Simulation summary

binary-encounter-Bethe (BEB) theory on Hartree-Fock orbitals with an ωB97M-V threshold gives gaseous nPrOH (name: 1-propanol) (remark: not checked against measurements) a total cross section for ionization by electron impact at 100 eV of 9.70 Å², a total cross section for ionization by electron impact at 200 eV of 7.89 Å², a total cross section for ionization by electron impact at 500 eV of 4.71 Å² and a total cross section for ionization by electron impact at 1000 eV of 2.87 Å². HSE06 on r²SCAN geometries gives a Zn atom (neighbours O at 1.87, 1.91, 2.07 and 2.23 Å; H at 1.96 Å; nearest metal Zn at 2.88 Å; 1.96 Å from the defect) at an O vacancy holding two H (charge +1; as two H on metals; the missing O was bonded to 2 In, 1 Ga and 1 Zn; nearest metals In at 2.1 Å, In at 2.1 Å, Ga at 2.3 Å, Zn at 2.8 Å and Ga at 3.3 Å) in amorphous mixed oxide of indium, gallium and zinc in the atomic proportions 3:1:2 (remark: a learned potential made the glass; this form is never the stable one in HSE06) an atomic s spin population ρ_s in the PAW sphere of -0.011 electrons, a p component of the local spin magnetization in the PAW sphere of -0.003 electrons and a d-projected spin population within the atomic PAW sphere of 0.044 electrons. transition-state theory on r²SCAN+rVV10 predicts that the reaction RuCp2 → C10H9Ru* + H* (by C-H scission; RuCp2 = bis(cyclopentadienyl)ruthenium) at a full inhibitor layer of trimethoxy(propyl)silane (bound by Si(nPr)(OMe)3 → SiC6H15O3* + ½ H2; 1.9 per nm²) on Ru(0001) (clean surface) (surface cell area 1.57 nm², p = 10 Pa) (remark: not checked against measurements; the inhibitors move aside, over an unknown barrier; with estimated vibrations) has an Arrhenius activation energy at 250 °C, relative to the adsorbed state of 0.75 eV, a log10 of the pre-exponential factor for the reaction from the adsorbed state in s⁻¹ at 250 °C of 12.1, a decadic logarithm of the rate coefficient in s⁻¹ for reaction out of the adsorbed state at 250 °C of 4.8, a log10 of the reverse rate constant in s⁻¹ at 250 °C of 6.8 and a log10 of the reaction probability at 250 °C of -5.5. rev-vdW-DF2 gives CH3OH* → CH3O* + H* on Co/Si-terminated CoSi(100) (remark: this method missed its lab check) a forward barrier E_a,fwd, referenced to the adsorbed reactant of 0.76 eV and an E_TS relative to the gas-phase reactant of -0.07 eV. DD-PBE0 on HSE06 geometries predicts that the As–vacancy complex (As(Si)–Vac(O)) in α-quartz silicon(IV) oxide [P3221, trigonal] (charge state 0, total spin 1/2, approximate point group C1) has a spin population summed over all As atoms of 0.17 electrons, a spin population summed over all O atoms of 0.28 electrons and a spin population summed over all Si atoms of 0.55 electrons. r²SCAN+rVV10 predicts that Cr single atom on defective free-standing 1H-WS2 monolayer with a seven-atom vacancy (1 W + its 6 S neighbours) (remark: not checked against measurements; the empty opening is metastable; the atom falls into the opening, which then holds it; leaving the opening costs more) has an activation energy for penetration of the sheet from the site where it lands of 0.00 eV. DD-RSH-CAM predicts that Co substituting for Si in 3C-carborundum has a minimum Co–C interatomic distance in charge state -2 of 2.05 Å and a cobalt displacement from the lattice site in the -2 charge state of 0.00 Å. r²SCAN with HSE06 band edges gives As on O's site in monoclinic ZrO2 [P21/c] (on the 4e site with 3 Zr + 1 O neighbours at a mean 2.21 Å) (remark: an unsure finite-size correction; the host's gap may be too narrow; this method missed its lab check) a charge-state transition level (+5/+3) referenced to the VBM of 2.10 eV and a charge-state transition level (+5/+3) under the CBM of 3.11 eV.